[AM05] Au4 Si4 Y3 [Immm], Ag at the Au position (3-fold site), 12.5% Ag: DOS near E_F (about ±0.4 eV) = 0.385 states/eV per atom
[DFT (PBEsol)] C2 In1 Nb4 Si1 [P-6m2], neutral Nb-on-In antisite, 32-atom cell: DOS near E_F (about ±0.4 eV) = 0.450 states/eV per atom
[DFT (r2SCAN)] B1 Ba2 Pt6 Sb1 [R-3m], neutral Ba vacancy, 30-atom cell: DOS near E_F (about ±0.4 eV) = 0.429 states/eV per atom
[r2SCAN+rVV10] NbRuCu4 [F-43m], Pd substituting for Ru, 12.5% Pd: DOS near E_F (about ±0.4 eV) = 0.529 states/eV per atom
[WC] niobium monoxide [Pm-3m], P at the O position, 16.7% P: DOS near E_F (about ±0.4 eV) = 0.385 states/eV per atom
[DFT (PBEsol)] Cu2 Pd4 Ti1 Y1 [Pmm2]: DOS near E_F (about ±0.4 eV) = 0.547 states/eV per atom, energy relative to the composition-weighted average of YTiPd6 and YTiCu6 in their Pmm2 forms = -39.80 meV atom⁻¹
[hybrid DFT (HSE06)] Mg5 Zn1 [R32] (remark: doubtful): DOS near E_F (about ±0.4 eV) = 0.279 states/eV per atom
[MS-PBEl] Ag1 Au4 Ga3 Sr2 [C222], neutral Ag-on-Au antisite (site 1 of 3), 30-atom cell: DOS near E_F (about ±0.4 eV) = 0.410 states/eV per atom
[DFT (r2SCAN)] C8 Hf1 Mo4 Ti3 [P-1], N at the C position (site 2 of 3), 1 in 24: DOS near E_F (about ±0.4 eV) = 0.294 states/eV per atom
[vdW-DF3-opt2] tetragonal Pt3Al [P4/mbm], Bi at the Pt position (site 3 of 3), 1 in 24: DOS near E_F (about ±0.4 eV) = 0.436 states/eV per atom
[DFT (r2SCAN)] NiZrP2 [P4/nmm], S substituting for P (8-fold site), 1 in 16: DOS near E_F (about ±0.4 eV) = 0.474 states/eV per atom
[DFT (r2SCAN)] La1 Mg8 Zn4 [I4/mmm] (remark: doubtful): DOS near E_F (about ±0.4 eV) = 0.324 states/eV per atom
[HISS] Co7 Ge6 Zr4 [Im-3m]: DOS near E_F (about ±0.4 eV) = 0.456 states/eV per atom
[DFT (r2SCAN)] C1 Hf2 N3 Ti2 [R3m], neutral Ti vacancy (next to 3 C and 3 N), 32-atom cell: DOS near E_F (about ±0.4 eV) = 0.285 states/eV per atom
[SCAN+rVV10] In1 Te1 Zr1 [P4/nmm], Se at the Te position, 1 in 8: DOS near E_F (about ±0.4 eV) = 0.519 states/eV per atom
[DFT (r2SCAN)] MgZr5In6 [P-1], Ti substituting for Zr (next to 8 In, 1 Mg and 3 Zr), 1 in 10: DOS near E_F (about ±0.4 eV) = 0.568 states/eV per atom
[DFT (LDA)] Sc3AlN2 [P63/mmc]: DOS near E_F (about ±0.4 eV) = 0.395 states/eV per atom
[HSE12] Ni3 Pb1 [Pm-3m] (remark: doubtful: the average over energy may be far from the value at the Fermi level itself, and can even change the other way): DOS near E_F (about ±0.4 eV) = 0.438 states/eV per atom
[DFT (r2SCAN)] TaNbC2 [P-6m2], neutral Nb interstitial, 32-atom cell: DOS near E_F (about ±0.4 eV) = 0.378 states/eV per atom
[r2SCAN+SOC] TaAu4 [C2/m], neutral Au vacancy (site 2 of 2), 30-atom cell: DOS near E_F (about ±0.4 eV) = 0.599 states/eV per atom
[DFT (LDA)] Ag1 Sc2 Zr2 [I4/mmm]: DOS near E_F (about ±0.4 eV) = 1.238 states/eV per atom
[AM05+SOC] Ge2 La1 Mg1 Rh1 [I-4m2]: DOS near E_F (about ±0.4 eV) = 0.537 states/eV per atom
[DFT (PBEsol)] Al1 Ir2 Zn1 [P4/mmm]: DOS near E_F (about ±0.4 eV) = 0.358 states/eV per atom, G_H = 120.6 GPa, Hill-averaged Young's modulus = 310.9 GPa, elastic stiffness c11 = 419.4 GPa, elastic stiffness c12 = 136.5 GPa, elastic stiffness c13 = 178.9 GPa
[hybrid DFT (HSE06)] Ti4WGe3 [C2/c], neutral Ge vacancy (next to 8 Ti and 2 W), 32-atom cell: DOS near E_F (about ±0.4 eV) = 0.533 states/eV per atom
[r2SCAN+SOC] Ba2 Ga4 Pt5 [Fmmm]: DOS near E_F (about ±0.4 eV) = 0.368 states/eV per atom
[rev-vdW-DF2] Cu1 Pt3 Sc2 Si4 [P-4m2], neutral Si self-interstitial, 40-atom cell: DOS near E_F (about ±0.4 eV) = 0.366 states/eV per atom
[DFT (LDA)] Al2 Co1 Ru1 [P4mm], Au at the Co position (site 3 of 3), 1 in 12: DOS near E_F (about ±0.4 eV) = 0.586 states/eV per atom
[r2SCAN-L] hexagonal yttrium disilicide, Ir at the Si position, 2.08% Ir: DOS near E_F (about ±0.4 eV) = 0.477 states/eV per atom
[HSE12s] ZrWN2 [P-6m2], neutral N interstitial, 32-atom cell: DOS near E_F (about ±0.4 eV) = 0.291 states/eV per atom
[MS1] Ta6PtSn [Pm-3], neutral Pt-on-Sn antisite, 32-atom cell: DOS near E_F (about ±0.4 eV) = 0.972 states/eV per atom
[TM] CrPtPdNi [F222], W substituting for Cr, 1 in 8: DOS near E_F (about ±0.4 eV) = 0.963 states/eV per atom, spin polarization near the Fermi level = 10.36 %, total magnetic moment per cell = 1.498 Bohr magnetons, largest single-site spin moment (m_max) = 2.673 Bohr magnetons
[r2SCAN+rVV10] Hf10 Sb4 Sn1 V1 [C2], Bi at the Sb position, 1 in 8: DOS near E_F (about ±0.4 eV) = 0.724 states/eV per atom